Simulation summary

1. Ba2IrO4 (space group I4/mmm): DFT-PBEsol density of states within about 0.2 eV of the Fermi level 0.512 states/eV per atom, shear modulus (Hill average) 55.19 GPa, Young's modulus (Hill average) 145.2 GPa, elastic constant C11 231.6 GPa, elastic constant C12 123.6 GPa, elastic constant C13 66.02 GPa
2. LaPb₂ (space group Cmmm, orthorhombic): DFT-PBEsol density of states within about 0.2 eV of the Fermi level 0.545 states/eV per atom